DFT results

formula  system  functional  remark  result
interstitial Cl at the TiN(001)/Si(001) interface  1.35·10¹⁴ at./cm²  r²SCAN  the Fermi level reaches a band edge; a lone dopant may differ; an idealized interface; this method failed its lab check  electron barrier 0.78 eV; hole barrier 0.00 eV
Ia$\bar{3}$ Lu$_{2}$O$_{3}$(100)/P$\bar{4}$2$_{1}$m BaSe$_{3}$(001) heterojunction  -  r²SCAN+rVV10 with HSE06 band edges  -  valence offset (film less substrate) -1.74 eV; conduction offset (film less substrate) 2.12 eV
SiGe(100) contacted by PtSn$_{4}$  -  r²SCAN with HSE06 band edges  this method failed its lab check  electron barrier 0.91 eV; hole barrier 0.13 eV
4H-SiC(000$\bar{1}$) contacted by Hf$_{5}$Ga$_{3}$  -  r²SCAN with HSE06 band edges  this method failed its lab check  electron barrier 1.02 eV; hole barrier 2.12 eV
ML WS$_{2}$ with an a-Ca$_{0.9}$Hf$_{0.1}$O$_{1.1}$ overlayer  -  dielectric-dependent PBE0  a learned potential made the glass; this method failed its lab check  calculated insulator gap 4.915 eV
Pm$\bar{3}$m ErMg(100)/Pnma Sb$_{2}$S$_{3}$(100)  -  r²SCAN+rVV10 with HSE06 band edges  this method failed a lab check: a barrier's change between two metals on one substrate; 4f levels left out  electron barrier 1.14 eV; hole barrier 0.64 eV
AlGaN$_{2}$(10$\bar{1}$0) contacted by Hf$_{2}$Au  -  r²SCAN with HSE06 band edges  this method failed its lab check  electron barrier 1.51 eV; hole barrier 2.68 eV
W in place of Ni at the interface of NiSi2(110) on Si(110)  1.59×10¹⁴ per cm²  HSE06  another sort of site lies lower; a nearly equal site gives another shift; an idealized interface; the same calculation in r2SCAN failed its lab check  segregation energy (from the interior of NiSi2) 0.32 eV; shift of the electron barrier (doped less clean) -0.02 eV
C2/m Al$_{2}$O$_{3}$(100)/Fm$\bar{3}$m Rh(110)  -  r²SCAN+rVV10  an idealized interface; this method failed its lab check  inverse interface capacitance with relaxed ions 0.3 m²/F; added equivalent oxide thickness with relaxed ions 0.1 Å
P63/mmc Ti3Al(0001) on Im-3m Mo(110)  -  r²SCAN+rVV10  -  work of separation 5.40 J/m²; shortest distance across 2.61 Å; contact potential -0.31 eV
Fm$\bar{3}$m LiCl(100)/Pnma GeS(100)  -  r²SCAN+rVV10  -  work of separation 0.25 J/m²; shortest distance across 3.43 Å; interface dipole 0.11 eV
LaAl$_{x}$Lu$_{1-x}$O$_{3}$ (x = 0.25)/Ba$_{0.5}$Ca$_{0.5}$Sn$_{0.75}$Ti$_{0.25}$O$_{3}$ grown on KTaO$_{3}$(001)  -  a dielectric-dependent hybrid + SOC  this method failed a lab check: barrier for electrons  electron barrier from the first layer into the second -2.338 eV
N in place of Si at the interface of CoSi2(001) on Si(001), sevenfold  0.84×10¹⁴ per cm²  r²SCAN  another sort of site lies lower; the contact is strongly strained; an idealized interface; this method failed its lab check  segregation energy (from the interior of Si) -0.48 eV; segregation energy (from the interior of CoSi2) -2.46 eV
Pm$\bar{3}$m HoMg(100)/P2$_{1}$3 ZrOS(100)  -  r²SCAN+rVV10 with HSE06 band edges  this method failed a lab check: a barrier's change between two metals on one substrate; 4f levels left out  electron barrier 0.47 eV; hole barrier 3.01 eV
Pd(001) bonded to Y$_{2}$SiO$_{5}$($\bar{1}$11)  -  r²SCAN+rVV10  -  spacing 1.66 Å
crystalline Re/a-Al$_{2}$O$_{3}$ interface, with 4.5 interfacial O atoms per nm²  -  r²SCAN with HSE06 band edges  a learned potential made the glass; doubtful  hole barrier 3.713 eV
Cm ScAl$_{3}$N$_{4}$(010)/P$\bar{6}$m2 WC(11$\bar{2}$0)  -  r²SCAN+rVV10  this method missed its lab check  static permittivity of the film's bulk crystal along the normal 9.08; electronic permittivity of the film's bulk crystal along the normal 4.82
Ru(0001) bonded to CdF$_{2}$(111)  -  r²SCAN+rVV10  this method failed a lab check: a work of adhesion's change between two substrates  work of separation 1.16 J/m²; work of adhesion (at most twice the metal's surface energy) 1.16 J/m²; contact angle 130 degrees
P4$_{2}$/mnm CoGa$_{3}$(001)/F$\bar{4}$3m CdS(110)  -  r²SCAN+rVV10  this method failed a lab check: work of separation  work of separation 1.21 J/m²
diamond(111) contacted by PdCu  -  r²SCAN with HSE06 band edges  this method failed its lab check  electron barrier 4.10 eV; hole barrier 1.20 eV
Cd$_{2}$SeTe(001) contacted by Lu  -  r²SCAN with HSE06 band edges  this method failed a lab check: a barrier's change between two contacts on one III–V crystal; this method failed a lab check: a barrier's change between two nitrides or other such compounds on Si or Ge  electron barrier -0.19 eV; hole barrier 1.28 eV
largely disordered LaNb on amorphous ZrO2 with 7 O/nm² between them  -  r²SCAN  a learned potential made the glass  work function of the parted electrode 2.850 eV
crystalline Pb/a-Al$_{2}$O$_{3}$ interface  -  r²SCAN  a learned potential made the glass  work function of the parted electrode 3.797 eV; unrelaxed work of separation 0.400 J/m²
Pnma PtSi(011)/Pmc2$_{1}$ InGaN$_{2}$(110) [wurtzite (10-10)]  -  r²SCAN+rVV10  this method failed a lab check: work of separation  work of separation 3.11 J/m²
P41212 SiO2(101) on P4/mmm TiAl(101)  -  r²SCAN+rVV10  an idealized interface; this method failed its lab check  inverse interface capacitance with frozen ions -1.8 m²/F; added equivalent oxide thickness with frozen ions -0.6 Å
Ga$_{2}$AsSb(001) contacted by TaPt$_{2}$  -  r²SCAN  -  interface energy 0.80 J/m²
P4$_{2}$/mnm RuO$_{2}$(110)/P$\bar{3}$m1 ZrSe$_{2}$(0001)  -  r²SCAN+rVV10  this method failed a lab check: work of separation  work of separation 0.36 J/m²
P$\bar{3}$m1 Ta$_{2}$C(01$\bar{1}$1)/I4mm BaSrTi$_{2}$O$_{6}$(100) [perovskite (110)]  -  r²SCAN+rVV10  this method failed a lab check: work of separation  work of separation 1.95 J/m²
I$\bar{4}$2d ZnSiAs$_{2}$(100)/F$\bar{4}$3m CuBr(100) heterojunction, fit 2  -  HSE06  this method missed its lab check  valence offset (film less substrate) -0.36 eV; conduction offset (film less substrate) -0.85 eV
P63mc BeO(10-10) on C2/c CaAl4O7(100)  -  r²SCAN+rVV10 with HSE06 band edges  -  valence offset (film less substrate) 0.07 eV; conduction offset (film less substrate) 3.79 eV
F$\bar{4}$3m TmNiSb(110)/P6$_{3}$/mmc BN(0001) heterojunction  -  r²SCAN+rVV10 with HSE06 band edges  4f levels left out  valence offset (film less substrate) 3.59 eV; conduction offset (film less substrate) -1.54 eV
SiGe$_{3}$ with an a-Y$_{0.9}$Ge$_{0.1}$O$_{1.55}$ overlayer  -  r²SCAN with hybrid band edges  a learned potential made the glass; this method failed its lab check  electron barrier 1.948 eV; hole barrier 2.901 eV